Computed values

LiCa4Ag3 (space group Pmm2), (001) surface / r2SCAN meta-GGA (remark: on the first side of (001), next to Ca and Li) / activation barrier E_a for NH₃(ads) dissociation calculated with the r2SCAN functional 1.01 eV / NH₃ dissociation barrier starting from the gas-phase molecule at the r2SCAN level 0.25 eV / energy of dissociatively adsorbed NH₃ with adjacent fragments, using the r²SCAN functional -2.17 eV / TS energy for NH₃ bond scission calculated with the r2SCAN meta-GGA 0.246 eV
cadmium tin diphosphide chalcopyrite(110) surface, atoms: as cut / r2SCAN+rVV10 / ionization energy (IE) calculated with a semilocal XC functional 5.18 eV / CBM depth below vacuum (semi-local functional) 4.37 eV; vs lab value: CdSnP2 (chalcopyrite, I-42d): electron affinity 4.41 eV
AgHg2InS4 (space group Cm), (11-1) surface / r2SCAN+rVV10 / CBM depth below vacuum (semi-local functional) 5.40 eV / ionization energy (IE) calculated with a semilocal XC functional 5.48 eV
A-site-ordered perovskite Mn₄Cu₃YO₁₂ (space group Im3̄) / r2SCAN meta-GGA / formation energy per atom -1.92 eV per atom
MoHfN(001) surface (space group P4/nmm) / r2SCAN meta-GGA / r²SCAN adsorption energy of O 0.46 eV / r²SCAN adsorption energy of N 1.35 eV / difference in adsorption energies (N minus O) at the r²SCAN level 0.89 eV
RhMnSm₂O₆ (space group P1̄) / HSE06 hybrid DFT / formation energy per atom -2.55 eV per atom
ordered CuGa₀.₅Al₀.₅S₂(102) surface (space group I4̄) / r2SCAN+rVV10 / surface energy γ 0.82 J/m^2
ordered BeSn₀.₈₇₅Ge₀.₁₂₅As₂(101) surface (space group I4̄) / r2SCAN meta-GGA (remark: may be polar) / surface energy γ 0.93 J/m^2